Simulation summary

formula  symmetry  case  functional  remark  result
h-BN  P63/mmc  Mg on B's site next to Mg on B's site, at the measured lattice, charge 0  r²SCAN  such values missed their lab check, which had only other elements  B 1s binding energy shift relative to defect-free bulk in the initial-state approximation (single atom 3.7 Å from the defect centre) 0.73 eV
interstitial Mg atom in a-SiOₓ (x = 1.75)  -  Fermi energy at midgap  PBEsol on r2SCAN geometries  not checked against measurements; the glass is a bond-switching model; no lower charge was tried  stable charge state q 0.00 e
gas-phase reaction NiF2 + H2 → NiHF + HF  -  -  transition-state theory on CCSD(T)//PBE0-D3(BJ)  not checked against measurements; the saddle lies below the separated products; the program warned about an electronic state; a large T1 diagnostic; oxidative addition wasn't searched  log10(k′/s⁻¹), with k′ the pseudo-first-order rate constant at 100 Pa co-reactant and 200 °C -4.4; log10(k′/s⁻¹), with k′ the pseudo-first-order rate constant at 100 Pa co-reactant and 300 °C -2.8; log10(k′/s⁻¹), with k′ the pseudo-first-order rate constant at 100 Pa co-reactant and 400 °C -1.6
In-Zn-O in the amorphous phase (In:Zn at. ratio 2:1)  -  In atom (bonded to 5 O at 2.08 to 2.20 Å), melt-quench model no. 8, without defects  HSE06 on r2SCAN geometries  such values missed their lab check, which had only other elements; a learned potential made the glass  ¹¹⁵In quadrupolar coupling constant C_Q 135 MHz